Calculated properties

compound & space group & case & theory & remark & result \\
\hline
delta-Pd$_{2}$Al$_{3}$ & P$\bar{3}$m1 & under 3 GPa pressure & DFT-PBEsol & without LO-TO splitting & maximum zone-center phonon frequency (no LO-TO splitting) 353 cm^-1 \\
Nb$_{2}$Ni & I4/mcm & +1.6% (100) biaxial strain & DFT-PBEsol & - & volume per atom 15.5 Å^3/atom \\